With hybrid DFT (HSE06), we obtain for Cs2RbOF (Cmcm, #63) a calculated energy band gap of 2.90 eV. With DFT (r2SCAN), we obtain for Y9Al3N2 (P-3m1, #164) a calculated energy band gap of 0.00 eV. With r2SCAN+rVV10, we obtain for Ba4BiAs2 (I-42d) a calculated energy band gap of 0.00 eV. With hybrid DFT (HSE06), we obtain for K4Sc3GaO8 (R-3m, #166) a calculated energy band gap of 4.96 eV. With r2SCAN+rVV10, we obtain for K3Pr2AcSe6 (C2/m, #12) (remark: 4f levels left out) a calculated energy band gap of 2.38 eV. With DFT (r2SCAN), we obtain for NiPdAuIn (F-43m, #216) a calculated energy band gap of 0.00 eV. With hybrid DFT (HSE06), we obtain for AgUF6 (R-3, #148) a calculated energy band gap of 3.80 eV. Calculations on Rb4Zn7As7 (Cmcm) with hybrid DFT (HSE06) yield a calculated energy band gap of 0.00 eV. With DFT (r2SCAN), we obtain for La6Cu2Zn (Immm, #71) a calculated energy band gap of 0.00 eV. Calculations on NaNdSiS4 (P21/m) with hybrid DFT (HSE06) (remark: 4f levels left out) yield a calculated energy band gap of 3.29 eV. With hybrid DFT (HSE06), we obtain for Ag2Mn3(P2O7)2 (P-1) a calculated energy band gap of 3.47 eV. Calculations on C10H8N2S (P-1, #2) with hybrid DFT (HSE06) yield a calculated energy band gap of 4.01 eV.